formula & system & method & remark & normalized projection of the VBM onto O atoms & Ti character of the CBM & O character of the CBM \\
\hline
perovskite BaTiO3 with 2 Na for Ba and 1 O vacancy in 8 formula units & lowest arrangement found, stress-free, space group Pm & r²SCAN+rVV10 & not checked against measurements & 0.99 & 0.94 & 0.05 \\